First-principles data

crystal	symmetry	system	method	calculated band gap [eV]	experiment
monoclinic AlTaN2O	C2/m	(001) plane strained biaxially by +2.4%	GGA-PBEsol	1.17	-
orthorhombic Na2LiSe3	Cmcm	constrained to the Na2LiS3 lattice	r²SCAN	0.00	-
β-Hg2MoO4	P21/c	+1.6% uniaxial strain along [001]	rev-vdW-DF2	1.80	-
monoclinic YSb2BN4	Cm	at 6 GPa	revPBE	0.38	-
rhombohedral H2HfTeO6	R-3	-	GW (G₀W₀@PBEsol)	4.91	-
trigonal SnSi3C4	P3m1	(0001) plane strained biaxially by -3%	PBE0	2.18	-
monoclinic Zn2Ge2AsP3	C2	at 1.5 GPa	PBE+D3	1.08	-
ReO3-type WO3	-	-1.5% [001] uniaxial strain	GW (G₀W₀@PBE)	0.88	unstrained WO3 (P21/c): band gap = 2.8 eV (approximate)
trigonal S	P3121	(0001) plane strained biaxially by +1.5%	HSE06@PBE	2.88	unstrained S (Fddd): band gap = 2.5 eV
TlPbI3	Pm-3m	-	GW (G₀W₀@PBE)	2.06	TlPbI3 (Cmcm): band gap = 2.3 eV
Ni3Al	P63/mmc	-	GGA-PBEsol	0.00	Ni3Al (phase not stated): band gap = 0 eV (metallic, no gap)
wurtzite BeO	P63mc	(0001) plane strained biaxially by -1%	LDA	8.20	unstrained BeO (P63mc): band gap = 10.5 eV (300 K, average over anisotropy)